Compound & Theory & Calculated smallest valence-to-conduction band separation at the same k-point [eV] & observed \\
\hline
M-niobium(V) oxide & HSE06 hybrid DFT & 3.29 & Nb2O5 (orthorhombic, Pbam): band gap 3.5 eV \\